r²SCAN run on a-InGaZnO4 at a low density of 5.24 g/cm³, O vacancy (charge +2) (remark: not checked against measurements; a learned potential made the glass; without the cell's charged background, about 0.2 eV higher per unit of positive charge; with the core hole its sign may differ; some sites aren't minima in HSE06; most sites include a lasting rearrangement of the glass) finished: initial-state O 1s core-level shift (CLS) in binding energy versus the same atoms in the pristine host, averaged first over O within a 4 Å radius of the defect and then over 32 defect sites = 0.20 eV, minimum over 32 defect sites of the mean initial-state O 1s core-level binding-energy shift of O atoms within 4 Å of the defect, relative to the same atoms without the defect = -0.33 eV, initial-state ΔE_B(O 1s) (mean for the defect's O neighbors within 4 Å, referenced to the same atoms in the defect-free cell, highest of 32 sites) = 0.58 eV